compound & space group & case & functional & remark & result \\
\hline
tetragonal ordered Ba$_{0.8}$Ca$_{0.2}$F$_2$ & I4/m & at a temperature of 300 K & DFT (r2SCAN) & - & lattice thermal conductivity along the a axis 2.1 W m⁻¹ K⁻¹; b-direction phonon thermal conductivity k$_{ph}$ 2.1 W m⁻¹ K⁻¹; c-axis phonon thermal conductivity k$_{ph}$ 2.4 W m⁻¹ K⁻¹ \\
MnP-type MoAs & Pnma & - & DFT (r2SCAN) & - & average frequency weighted by the Mo partial VDOS 184 cm⁻¹; average frequency weighted by the As partial VDOS 201 cm⁻¹ \\
alpha-MgSO$_4$ & - & at a temperature of 600 K & DFT (r2SCAN) & - & cubic anharmonic force as a percentage of the harmonic force at classical thermal displacements 16; four-phonon share of heat-carrying phonon scattering in per cent 19; Wigner coherence term as a percentage of total κ$_L$ 11 \\
tetragonal Al$_2$Te$_5$ & I4/m & hole carriers & r²SCAN + spin-orbit coupling & The undoped crystal's own electrons and holes change the coefficient by 10 μV/K or more up to 10¹⁸ per cm³ at 900 K, and the second set's often at heavier doping and lower temperature too. Those values hang on the gap, and on giving electrons and holes the same relaxation time. r2SCAN usually makes a gap too narrow. HSE06 gives these bands a gap of 1.58 eV & Seebeck coefficient (1e+18 cm⁻³ doping, 300 K) 646 μV/K; Seebeck coefficient (1e+19 cm⁻³ doping, 300 K) 448 μV/K; Seebeck coefficient (1e+20 cm⁻³ doping, 300 K) 255 μV/K; Seebeck coefficient (1e+21 cm⁻³ doping, 300 K) 83 μV/K \\
CsTl2CdCl5 & I4/mcm & - & r²SCAN+rVV10 & without LO-TO splitting & highest-frequency Γ mode without LO–TO splitting 268 cm⁻¹ \\
BaPd & Cmcm & - & r²SCAN + spin-orbit coupling & The undoped crystal's own electrons and holes change the coefficient by 10 μV/K or more up to 10²⁰ per cm³ at 300 K, up to 10²¹ at 600 K and up to 10²¹ at 900 K, and the second set's often at heavier doping and lower temperature too. Those values hang on the overlap, and on giving electrons and holes the same relaxation time & undoped Seebeck coefficient α at 300 K (scattering rate ∝ DOS) -6 μV/K; undoped Seebeck coefficient α at 600 K (scattering rate ∝ DOS) -16 μV/K; undoped Seebeck coefficient α at 900 K (scattering rate ∝ DOS) -23 μV/K \\
tetragonal AlGaSrTe$_4$ & P4/nbm & - & HSE06 + spin-orbit coupling & - & number density of carriers of each sign without doping at 900 K 1e+16 cm^-3 \\
orthorhombic Al$_5$Au$_2$Sr & Immm & - & PBEsol + spin-orbit coupling & - & superconducting gap Δ 0.019 meV; London length λ$_L$ 50 nm; coherence length 5800 nm; electronic specific heat coefficient γ including electron-phonon enhancement 7.6 mJ/(K² mol of formula units); Fermi-level density of states g(E$_F$) summed over spin 0.29 per eV per atom; Drude plasma frequency 4.6 eV \\
orthorhombic PtLaGe$_2$ & Cmcm & - & DFT (r2SCAN) & - & u$_{rms}$(La) along a at 298 K 0.081 angstrom; square root of the b-axis mean-square displacement of La at 298 K 0.081 angstrom; rms thermal displacement of La atoms parallel to c at 298 K 0.083 angstrom; u$_{rms}$(Pt) along a at 298 K 0.080 angstrom; square root of the b-axis mean-square displacement of Pt at 298 K 0.077 angstrom; rms thermal displacement of Pt atoms parallel to c at 298 K 0.076 angstrom \\
CsInP2O7 & P21/c & - & DFT (r2SCAN) & - & electron Fröhlich coupling constant 3.05; polaronic binding energy of a conduction electron 148 meV; e⁻ polaron eff. mass 0.95 m0; hole polaron coupling constant (Froehlich alpha) 9.30; average LO phonon energy 46 meV \\
tetragonal In$_5$CuSe$_4$S$_4$ & P$\bar{4}$2m & - & r²SCAN+rVV10 and r²SCAN & - & C11 54.2 GPa; C12 35.5 GPa; C13 30.3 GPa; C33 51.5 GPa; C44 25.5 GPa; C66 32.7 GPa \\
tetragonal Li$_2$U$_3$O$_{15}$P$_2$ & I4$_1$/amd & - & DFT (r2SCAN) & - & high-frequency edge of the phonon DOS 1117 cm⁻¹; arithmetic mean of the phonon frequencies 417 cm⁻¹; θ$_D$ (from mean phonon frequency) 800 K; largest frequency gap in the phonon band structure 175 cm⁻¹; vibrational energy at 0 K 77.6 meV atom⁻¹; c$_v$ at 298 K 0.379 kJ/(kg K) \\
monoclinic Bi$_3$AsS$_6$ & P2$_1$/m & conduction electrons & r²SCAN + spin-orbit coupling & The undoped crystal's own electrons and holes change the coefficient by 10 μV/K or more up to 10¹⁸ per cm³ at 600 K and up to 10¹⁹ at 900 K, and the second set's often at heavier doping and lower temperature too. Those values hang on the gap, and on giving electrons and holes the same relaxation time. r2SCAN usually makes a gap too narrow. HSE06 gives these bands a gap of 0.95 eV & Seebeck coefficient (1e+18 cm⁻³ doping, 900 K) -265 μV/K; Seebeck coefficient (1e+19 cm⁻³ doping, 900 K) -313 μV/K; Seebeck coefficient (1e+20 cm⁻³ doping, 900 K) -171 μV/K; Seebeck coefficient (1e+21 cm⁻³ doping, 900 K) -47 μV/K \\
orthorhombic Ba$_3$Sb$_2$O & Pbam & - & r²SCAN + spin-orbit coupling & The undoped crystal's own electrons and holes change the coefficient by 10 μV/K or more up to 10¹⁸ per cm³ at 600 K and up to 10¹⁹ at 900 K, and the second set's often at heavier doping and lower temperature too. Those values, of which some even have their sign reversed, hang on the gap, and on giving electrons and holes the same relaxation time. r2SCAN usually makes a gap too narrow. HSE06 gives these bands a gap of 0.90 eV & c-axis electrical conductivity per relaxation time σ/τ of the undoped material at 300 K 1.4e-05 ×10¹⁸ per Ω m s; c-axis electrical conductivity per relaxation time σ/τ of the undoped material at 600 K 0.021 ×10¹⁸ per Ω m s; c-axis electrical conductivity per relaxation time σ/τ of the undoped material at 900 K 0.28 ×10¹⁸ per Ω m s \\
Ag3Fe(CN)6 & P-31m & - & DFT (r2SCAN) & - & high-frequency edge of the phonon DOS 2225 cm⁻¹; arithmetic mean of the phonon frequencies 513 cm⁻¹; θ$_D$ (from mean phonon frequency) 984 K; largest frequency gap in the phonon band structure 1598 cm⁻¹; vibrational energy at 0 K 95.4 meV atom⁻¹; c$_v$ at 298 K 0.544 kJ/(kg K) \\
triclinic Ti$_7$O$_{13}$ & P$\bar{1}$ & - & r²SCAN+U & - & magnetic moment per atom 0.1 μ_B/atom \\